DFT results

Task: estimate the r2SCAN+rVV10 result for InTlGe4Se6S4 (#82).
Answer: formation energy per atom -0.36 eV/atom

Q: What does r2SCAN0 give for Pd7CdBrF15 (#1)?
A: The formation energy per atom is -1.66 eV/atom.

Q: What does r²SCAN give for intermetallic V6MoTc2 (#12)?
A: The formation energy per atom is -0.30 eV/atom.

Task: estimate the r²SCAN result for Mn15TcN16 (Im-3m).
Answer: formation energy per atom -0.53 eV/atom

Task: estimate the r²SCAN result for iridium oxide (#164).
Answer: formation energy per atom -0.65 eV/atom
Experimentally, IrO2 (P42/mnm) has a formation enthalpy of -250 kJ/mol.

Q: What does r2SCANh give for Sr8CrSn7O24 (strontium chromium tin oxide) (#2)?
A: The formation energy per atom is -2.49 eV/atom.

Task: estimate the r²SCAN result for YSi (Pnma).
Answer: formation energy per atom -0.90 eV/atom
Experimentally, YSi (Cmcm) has a formation enthalpy of -0.698 eV/atom (298 K).

Q: What does r2SCAN+rVV10 give for Sc5O7 (C2/m)?
A: The formation energy per atom is -3.76 eV/atom.

Task: estimate the r²SCAN result for potassium hexafluoroarsenate (#148).
Answer: formation energy per atom -2.65 eV/atom

Task: estimate the r2SCAN+rVV10 result for InLiOF2 (#62).
Answer: formation energy per atom -2.61 eV/atom

Task: estimate the HSE result for AlMn4Cu7YbGe3Se16 (#1).
Answer: formation energy per atom -0.67 eV/atom

Task: estimate the r2SCAN+U result for Fe5VP6O24 (#146).
Answer: formation energy per atom -2.23 eV/atom